{"compound": "Co3Ir3Mo4", "space_group": "P3m1, no. 156", "method": "r2SCAN", "ΔH_f [eV/atom]": 0.1}
{"compound": "B6MgNb2", "space_group": "P6/mmm, no. 191", "method": "HSE03", "DOS near E_F (about ±0.2 eV) [states/eV per atom]": 0.136}